Simulation summary

compound & symmetry & method & cell volume per atom [Å^3/atom] \\
\hline
AlNb₄C₃ & P6₃/mmc & PET-OMAD-S (machine-learned potential) & 13 \\
YSc₄N₅ & R-3m & SevenNet-l3i5+D3(BJ) (machine-learned potential) & 12 \\